Relaxed structures from a DFT study of Rh(EtCp)(cod) adsorbed on Rh(211) precovered with 1.1 (EtCp) per nm²

They can include metastable forms and reference structures, such as a clean host or a free molecule. Learned potentials proposed many of the starting structures, and made any amorphous part.

A slab (C29H39Rh121), relaxed in rev-vdW-DF2 with the first 60 atoms held:
189
Lattice="13.4753 0 0 -2.6951 13.2031 0 0 0 35" pbc="T T F"
Rh 6.738 0 6
Rh -0.27 1.32 6
Rh 6.199 2.641 6
Rh -0.808 3.961 6
Rh 5.66 5.281 6
Rh -1.347 6.601 6
Rh 5.121 7.922 6
Rh -1.887 9.242 6
Rh 4.582 10.562 6
Rh -2.426 11.883 6
Rh 2.156 0.44 6.778
Rh 8.624 1.76 6.778
Rh 1.617 3.081 6.778
Rh 8.085 4.401 6.778
Rh 1.078 5.721 6.778
Rh 7.546 7.042 6.778
Rh 0.539 8.362 6.778
Rh 7.007 9.682 6.778
Rh 0 11.002 6.778
Rh 6.468 12.323 6.778
Rh 11.05 0.88 7.556
Rh 4.043 2.2 7.556
Rh 10.511 3.521 7.556
Rh 3.504 4.841 7.556
Rh 9.972 6.161 7.556
Rh 2.965 7.482 7.556
Rh 9.433 8.802 7.556
Rh 2.426 10.122 7.556
Rh 8.894 11.443 7.556
Rh 1.887 12.763 7.556
Rh 0 0 8.334
Rh 6.468 1.32 8.334
Rh -0.539 2.641 8.334
Rh 5.929 3.961 8.334
Rh -1.078 5.281 8.334
Rh 5.39 6.601 8.334
Rh -1.617 7.922 8.334
Rh 4.851 9.242 8.334
Rh -2.156 10.562 8.334
Rh 4.312 11.883 8.334
Rh 8.894 0.44 9.112
Rh 1.887 1.76 9.112
Rh 8.355 3.081 9.112
Rh 1.347 4.401 9.112
Rh 7.816 5.721 9.112
Rh 0.808 7.042 9.112
Rh 7.277 8.362 9.112
Rh 0.27 9.682 9.112
Rh 6.738 11.002 9.112
Rh -0.269 12.323 9.112
Rh 4.312 0.88 9.89
Rh 10.78 2.2 9.89
Rh 3.773 3.521 9.89
Rh 10.241 4.841 9.89
Rh 3.234 6.161 9.89
Rh 9.702 7.482 9.89
Rh 2.695 8.802 9.89
Rh 9.163 10.122 9.89
Rh 2.156 11.443 9.89
Rh 8.624 12.763 9.89
Rh 6.718 0 10.666
Rh 13.185 1.318 10.66
Rh 6.183 2.638 10.657
Rh 12.649 3.959 10.66
Rh 5.643 5.275 10.66
Rh 12.108 6.601 10.666
Rh 5.1 7.92 10.66
Rh 11.573 9.24 10.657
Rh 4.564 10.56 10.66
Rh 11.033 11.877 10.66
Rh 2.128 0.424 11.398
Rh 8.593 1.766 11.418
Rh 1.598 3.076 11.384
Rh 8.06 4.383 11.418
Rh 1.055 5.728 11.39
Rh 7.518 7.026 11.398
Rh 0.508 8.368 11.419
Rh 6.988 9.678 11.384
Rh -0.025 10.985 11.418
Rh 6.445 12.33 11.39
Rh 11.046 0.904 12.199
Rh 4.043 2.191 12.177
Rh 10.509 3.521 12.189
Rh 3.5 4.852 12.178
Rh 9.975 6.144 12.196
Rh 2.961 7.505 12.2
Rh 9.433 8.793 12.177
Rh 2.424 10.122 12.19
Rh 8.89 11.454 12.178
Rh 1.889 12.745 12.196
Rh 13.465 0.013 13.036
Rh 6.463 1.318 13.043
Rh -0.535 2.652 13.037
Rh 5.922 3.962 13.039
Rh -1.078 5.274 13.027
Rh 5.38 6.615 13.036
Rh 11.853 7.919 13.043
Rh 4.855 9.253 13.037
Rh 11.312 10.564 13.038
Rh 4.312 11.875 13.027
Rh 8.881 0.402 13.681
Rh 1.864 1.769 13.692
Rh 1.336 4.389 13.69
Rh 7.783 5.751 13.681
Rh 0.796 7.004 13.682
Rh 7.255 8.371 13.692
Rh 6.726 10.99 13.689
Rh -0.303 12.353 13.681
Rh 8.301 3.066 13.819
Rh 0.215 9.668 13.82
Rh 4.244 0.902 14.412
Rh 3.714 3.509 14.412
Rh 3.185 6.117 14.412
Rh 9.634 7.503 14.411
Rh 9.104 10.11 14.412
Rh 8.576 12.718 14.411
Rh 10.72 2.169 14.473
Rh 10.16 4.845 14.468
Rh 2.634 8.771 14.474
Rh 2.074 11.447 14.468
C 8.426 3.094 15.977
H -0.64 5.7 15.996
C 0.339 9.698 15.979
H 4.745 12.315 15.99
C 9.516 2.134 16.269
H 7.39 2.865 16.254
C 9 4.429 16.257
C 1.428 8.737 16.27
H -0.697 9.47 16.257
C 0.914 11.033 16.258
H 8.381 5.282 16.544
H 0.295 11.887 16.545
H 9.324 1.104 16.573
C 10.713 2.867 16.565
C 10.396 4.303 16.589
H 1.236 7.708 16.574
C 2.627 9.469 16.565
C 2.31 10.906 16.588
C -0.788 5.351 17.032
C 4.602 11.958 17.024
H 11.598 2.453 17.051
H -0.318 4.358 17.111
H 3.511 9.055 17.052
H 5.074 10.967 17.095
H 10.749 6.304 17.244
H 2.661 12.905 17.253
C 11.197 5.304 17.377
C 3.114 11.906 17.375
H -0.256 6.032 17.713
H 5.135 12.636 17.708
H 11.081 5.05 18.449
H 3.005 11.642 18.446
H 0.386 11.833 19.738
H 3.237 0.182 20.559
H 2.698 12.154 20.674
C 0.524 12.296 20.734
H 0.674 0.525 21.256
C 1.863 11.847 21.319
H 1.91 10.752 21.424
C -0.662 11.971 21.596
C -1.851 12.768 21.742
H 2.013 12.287 22.316
C -0.868 10.808 22.397
H -0.158 9.996 22.537
C 10.661 12.049 22.534
H 9.66 12.385 22.79
H 2.382 1.887 22.982
C -2.198 10.851 22.956
H 4.601 1.302 23.621
H 10.838 10.095 23.601
Rh -0.952 12.602 23.754
C 2.5 1.358 23.936
H 0.405 1.653 24.335
C 3.915 1.384 24.479
C 1.329 1.23 24.745
H 1.172 11.328 24.791
H 4.137 2.361 24.953
C 0.621 12.212 25.129
H 2.55 13.137 25.396
C 4.184 0.222 25.45
C -0.639 11.97 25.752
H -0.94 10.92 25.854
C 1.383 1.154 26.268
H 4.012 0.534 26.493
H 2.265 1.703 26.634
H 0.51 1.674 26.691
C -1.292 12.9 26.756
H -2.329 12.557 26.898
H -0.803 12.816 27.747
